r2SCAN+rVV10 run on amorphous SiO2 surface carrying 4.1 × 10¹⁴ OH/cm², band of the Si-O stretch of O bonded to Hf and Si (one mode per cell) at the reacting site after the step O-H* + Hf(NEtMe)4 → O-Hf(NEtMe)3* + HNEtMe, slab model with a cell area of 1.5 nm² (remark: one small patch, and a learned potential made the glass; the product may have lower forms) finished: average interatomic distance in the bonds that stretch = 1.594 angstrom, Cartesian spring constant between the bonded atoms along the internuclear axis = 28.5 eV/Å², contrib. of named motion to band = 35 %
r2SCAN+rVV10 run on H/Si(110) (H-capped everywhere but the reacting site), band of the Si-H stretch of SiH2 bonded to Cl and Ge (2 modes per cell) at the reacting site before the step SiH2Cl* → SiH* + HCl(g) (at two bonded surface atoms (Ge-SiH2Cl and Ge-H)), slab model with a cell area of 1.3 nm² finished: average interatomic distance in the bonds that stretch = 1.480 angstrom, Cartesian spring constant between the bonded atoms along the internuclear axis = 17.1 eV/Å²